Calculated properties

amorphous InGaZnO4, H atom (of a hydroxyl; nearest O at 1.003 and 1.52 Å; its O has Ga at 1.83 Å (which has 4 O), Zn at 1.97 Å (4 O)) at interstitial H (charge -1; as a hydroxyl; nearest metals Zn at 2.4 Å, Ga at 2.5 Å, Ga at 2.5 Å, In at 2.7 Å and Zn at 3.2 Å)
functional: r2SCAN meta-GGA
remark: such values missed their lab check, which had only other elements; a learned potential made the glass; metals trap two of the electrons, and in HSE06 such forms are almost never as stable as charge +1; includes a lasting rearrangement of the glass
C_Q(²H): 0.181 MHz
asymmetry parameter of the nuclear quadrupole interaction: 0.05